First-principles data

Crystal; Symmetry; Theory; Orbital moment of Mn with magnetisation in the [1 0 −0.14] direction [μ_B]; Mn orbital moment for magnetization along the b axis [μ_B]
LaMnInS₃; P2₁/m, no. 11; r2SCAN + SOC; 0.007; 0.007